Calculated properties

| compound | space group | system | method | remark | result |
|---|---|---|---|---|---|
| ReSTe | No. 119 | neutral native Re interstitial, 24-atom cell, from the pure elements | revPBE | doubtful: it includes the strain energy of another functional's geometry | E_form 4.82 eV |
| TiCoNiSi6 | I4mm | - | PBE | - | a-axis length 3.658 Å; length of lattice vector c 19.19 Å; density ρ 4.319 g/cm3; nearest-neighbor distance averaged over all atoms 2.355 Å; shortest interatomic distance 2.273 Å |
| GeSb4Se4SnTe4 | - | two-dimensional (2D) nanosheet | r2SCAN | - | ionization potential (IP) 4.94 eV |
| ZrSiN2F2 | - | (010) film, about 7 Å thick (on the ordered crystal's own axes), with H for the outermost F | LDA | - | ionization potential (IP) 5.70 eV |
| (11-20) CdHgSSe surface | No. 156 | 6.3 Å film | LDA | - | theoretical direct band gap 1.417 eV |
| HfZr2N3 | Immm | - | PET-OMAD-S (machine-learned potential) | - | ΔH_f -1.97 eV per atom |
| Ge5N8Si | No. 82 | - | PBEsol | - | a-axis length 6.774 Å; length of lattice vector c 6.716 Å |
| (010) BiSb3Se2Te4 surface | No. 8 | 4.2 Å film | PBEsol | - | EA 3.57 eV |
| 4H-CSi | - | Al-for-Si substitution (site 2 of 2), 1 in 16 | AM05 | doubtful: it includes the strain energy of another functional's geometry | substitution energy E_sub 1.96 eV |
| cubic CTi2 | - | neutral Ti-site vacancy, 24-atom cell | PBE | - | mean radial shift ⟨Δr⟩ of the defect's first neighbours (negative if inward) 0.068 Å; maximum host-atom displacement 0.069 Å |
| C3HfTa2 | No. 71 | - | PBE | - | density ρ 13.75 g/cm3; nearest-neighbor distance averaged over all atoms 2.253 Å; a-axis length 3.200 Å; unit-cell parameter b 4.530 Å; length of lattice vector c 9.604 Å; mean interatomic distance between tantalum and its 6 nearest neighbouring atoms 2.256 Å |
| (010) AuCuSn2 surface | No. 44 | 15.7 Å film | PBEsol | - | theoretical bandgap energy 0.00 eV |